DFT results

formula; symmetry; system; method; remark; energy of substitution [eV]
Li4AgCl5; R-3m, No. 166; Hg substituting for Li (HgLi) (site 2 of 2), 1/12 substitution; PBE+D3; doubtful: it includes the strain energy of another functional's geometry; 4.07
LiNbO2; P6_3/mmc, No. 194; F substituting for O (FO), 1/16 substitution; WC; doubtful: it includes the strain energy of another functional's geometry; 2.05
ThSiS; I4/mmm, No. 139; O substituting for S (OS), 1/10 substitution; PBEsol; -; -0.95
In2Ga3PAs4; Cm, No. 8; Sn substituting for Ga (SnGa) (site 2 of 3), 1/9 substitution; MACE-MPA-0+D3(BJ) (machine-learned potential); -; 0.91
HgZnS2; P3m1, No. 156; Ga substituting for Hg (GaHg) (site 3 of 3), 1/9 substitution; PBEsol; doubtful; -0.77
Si3C2Ge; I-4m2, No. 119; Al substituting for Si (AlSi) (next to 4 C), 1/15 substitution; PBE; -; -1.11
GaN; -; Pb substituting for Ga (PbGa), 1/18 substitution; LAK; doubtful: it includes the strain energy of another functional's geometry; 4.73
TaMoSe4; -; As substituting for Se (next to 1 Mo and 2 Ta) in a sheet, 1 in 24; MACE-MPA-0 (machine-learned potential); -; 1.27
CdZn2In2O6; R3m, No. 160; Au substituting for Zn (AuZn) (site 1 of 2), 1/8 substitution; PBE; -; 4.04
TaMoS4; P-6m2, No. 187; Cl substituting for S (ClS) (next to 3 Mo), 1/16 substitution; MACE-MPA-0 (machine-learned potential); doubtful: it includes the strain energy of another functional's geometry; 0.64
HfZrN2; Pmma; Cl substituting for N (next to 4 Hf and 2 Zr), 1 in 16; MACE-MPA-0 (machine-learned potential); -; 3.75
ZrSiTe; P4/nmm, No. 129; P substituting for Te (PTe), 1/16 substitution; SevenNet-0+D3(BJ) (machine-learned potential); -; 0.16
MoSeTe; P-6m2; Sb substituting for Te, 1 in 8; LDA; doubtful: it includes the strain energy of another functional's geometry; 1.01
beta-TaNO; -; F substituting for O (FO), 1/8 substitution; r2SCAN; -; 0.68
NbSSe; P-6m2, No. 187; Mo substituting for Nb (MoNb) (next to 6 S), 1/8 substitution; PBE+D3(BJ); -; 0.66
Hf3TiC2N2; P4mm, No. 99; Se substituting for N (SeN) (next to 2 Hf and 4 Ti), 1/8 substitution; PBE; doubtful; 2.56